Calculated properties

When manganese zinc silicide (MnZnSi) [P4/nmm] is calculated with HISS (remark: not the ground state; doubtful), the volume is 16.2 Å³ per atom.
We ran DFT (r2SCAN) on ordered In0.25Ga0.75As0.25Sb0.75 [Cm] and found that its volume is 23.4 Å³ per atom.